Computed values

r²SCAN run on Zn2MgSe3 (space group Cmc21, #36) finished: hole effective mass (harmonic mean over directions) = 0.410 m_e
MACE-MPA-0 (machine-learned potential) run on ScPO4 (space group Cmmm, #65) finished: B_0 = 207 GPa
SevenNet-0 (machine-learned potential) run on CoNi3Cu2Sn2 (space group Fmmm) finished: lowest optical phonon frequency at Γ (imaginary shown as negative) = 36.92 cm-1
r2SCAN+rVV10 run on ordered Si0.1Ge0.9 (space group Cm, #8) finished: hole effective mass (harmonic mean over directions) = 0.083 m_e
r²SCAN run on Pd7Cd (space group Fm-3m), -1.2% uniaxial strain along [110] finished: atomic volume = 15.3 Å^3/atom
PBEsol run on Ga2In3Sc3N8 (space group P2/m, #10), -2.4% equibiaxial strain in (010) finished: energy relative to the unstrained structure = 17.09 meV per atom, average in-plane stress (tensile positive) = -10.40 GPa
HSEsol run on Sn2ZrSSe5 (space group P3m1, #156) finished: calculated min. direct gap = 1.599 eV
r²SCAN run on CdZn3As4O14 (space group P1, #1) finished: hole effective mass (harmonic mean over directions) = 1.546 m_e, highest Γ-point phonon frequency of the simulation cell = 952.6 cm-1
CHGNet 0.3.0 (machine-learned potential) run on In2Al3N5 (space group R3m), at 20 GPa finished: atomic volume = 11.5 Å^3/atom
MACE-MPA-0 (machine-learned potential) run on AlInBaTe4 (space group P4/nbm, #125) finished: ΔE_f = -0.87 eV per atom
PBE0 run on RhK2O2F (space group P-3m1, #164) finished: calculated E_gap = 4.05 eV
PBEsol run on TlScGeI6 (space group P312, #149) finished: electron band mass = 2.02 m_e
vdW-DF-C09 run on SnCo2Ge2 (space group P-3m1, #164) finished: atomic volume = 15.5 Å^3/atom
r2SCAN+rVV10 run on MnCaSi2O6 (space group R-3, #148) finished: ΔE_f = -2.66 eV per atom [lab value: MnCaSi2O6 (clinopyroxene, C2/c): formation enthalpy = -2947.2 kJ/mol (298 K)]
optB88-vdW run on ZrBa2Li2Se3S2 (space group C2/m, #12) (remark: doubtful: it includes the strain energy of another functional's geometry) finished: alloy formation enthalpy from the C2/m parent compounds Li2Ba2ZrS5 and Li2Ba2ZrSe5 = 15.04 meV per atom
r²SCAN run on MgZn3Te4 (space group P3m1) (remark: without LO-TO splitting) finished: highest Γ-point phonon frequency = 282 cm-1
r²SCAN run on SnHfO4 (space group Cmmm, #65), at a pressure of 7.5 GPa finished: atomic volume = 11.9 Å^3/atom
EAM (force field) run on AuPt4 (space group R-3m, #166) finished: atomic volume = 15.5 Å^3/atom
PBEsol run on ScCuMnGe2 (space group I-4m2) finished: net magnetic moment μ = 0.57 μ_B/atom
DD-r2SCANH run on defect chalcopyrite In2CdTe4 (space group I-4, #82), at a pressure of 3 GPa finished: calculated min. direct gap = 1.881 eV [lab value: In2CdTe4 (I-4) at ambient pressure: smallest direct gap = 1.25 eV (293 K, unpolarized, optical absorption)]
r²SCAN run on NaSrP (space group R-3m) finished: isotropic average of the lattice thermal conductivity tensor at 300 K = 2.477 W m⁻¹ K⁻¹, κ_L (⊥ c, 300 K) = 2.730 W m⁻¹ K⁻¹, c-axis lattice thermal conductivity at 300 K = 1.970 W m⁻¹ K⁻¹, κ_l,avg (300 K, no isotope scattering) = 2.478 W m⁻¹ K⁻¹
MACE-MPA-0 (machine-learned potential) run on AgPdHf2 (space group P4/mmm, #123) finished: ΔE_f = -0.28 eV per atom
rVV10 run on SnMoS2Se2 (space group P-6m2, #187) (remark: doubtful: it relaxed to a cell whose proportions differ from the given one's by over 8%) finished: B_0 = 44 GPa
MS-B86bl run on SnNiAu (space group P4/nmm, #129), constrained to the CuNiSn lattice finished: average DOS within approximately ±0.2 eV of the Fermi level = 0.550 states/eV per atom